Simulation summary

A Si dangling bond (backed by two Si and one Ge, a model of the Pb1 centre) near the interface of SiO2/Si0.75Ge0.25(001) strained to Si (1.0 Å into the Si0.75Ge0.25 from interface 1, total charge -1, reaction: Si-H + H in a bond of the channel → bare Si + H2) was studied in HISS + transition-state theory with a kT/h prefactor (remark: one path at one site in one model; the bonds that change differ from those named; the products have a lower arrangement; the same calculation in HSE06 missed its lab check), where its log10(k_rev/s⁻¹) with zero-point energy correction at 125 °C equals -2.0 and its log10(k_rev/s⁻¹) with zero-point energy correction at 400 °C equals 4.3.

Within r²SCAN+rVV10 + transition-state theory with a kT/h prefactor, an O dangling bond (backed by one Si) near the interface of SiO2 on Si(001) (3.8 Å into the amorphous SiO2 from interface 1, total charge 0, reaction: O-H + H′2 → O-H′ + HH′) (remark: one path at one site in one model; the same calculation in HSE06 missed its lab check) is found to have a log10(k_rev/s⁻¹) with zero-point energy correction at 125 °C of -21.9 and a log10(k_rev/s⁻¹) with zero-point energy correction at 400 °C of -7.4.